First-principles data

We ran MACE-MPA-0+D3(BJ) (machine-learned potential) on a (010) slab of La₂NiO₆Ti [P2₁/c] (8.3 Å film) and found that its surface energy is 1.37 J/m².
We ran GGA-PBEsol on the (10-10) surface of Zr2NiZn3 [P63/mmc] (8.8 Å film) and found that its surface energy is 1.77 J/m².
We ran HSE06 hybrid DFT on a (101) slab of Ag₉Cu [P4/m] (13.5 Å film) (remark: doubtful: it includes the strain energy of another functional's geometry) and found that its surface energy is 0.96 J/m².
When the (001) surface of RhAu8 [I4/mmm] (8.1 Å film) is calculated with r2SCAN meta-GGA, the surface energy is 1.21 J/m².
We ran r2SCAN+SOC on a (100) slab of B₂Ta₂W [P4/mbm] (18.2 Å film) and found that its surface energy is 3.94 J/m².
We ran HISS+SOC on the (10-11) surface of RaCa2As2 [P-3m1] (11.2 Å film) (remark: doubtful: it includes the strain energy of another functional's geometry) and found that its surface energy is 0.45 J/m².
When a (001) slab of Pt₈Ta [I4/mmm] (5.9 Å film) is calculated with SG4 (remark: doubtful: it includes the strain energy of another functional's geometry), the surface energy is 2.61 J/m².
We ran GGA-PBEsol on a (001) slab of BeGeTe₄Tl₂ [I4̄2m] (6.5 Å film) and found that its surface energy is 0.53 J/m².
We ran r2SCAN meta-GGA on a (101̄0) slab of AlGa₂Sb₃ [P6₃mc] (7.5 Å film) and found that its surface energy is 0.50 J/m².
When a (101̄0) slab of B₃Os₂ [P6₃/mmc] (10.1 Å film) is calculated with GGA-PBEsol, the surface energy is 2.84 J/m².
We ran GGA-PBEsol on the (110) surface of Sr2MgSn [Fm-3m] (17.0 Å film) and found that its surface energy is 0.57 J/m².
We ran PET-MAD-S 1.6 (machine-learned potential) on a (001) slab of Rh₂W [I4₁/amd] (11.5 Å film) and found that its surface energy is 3.58 J/m².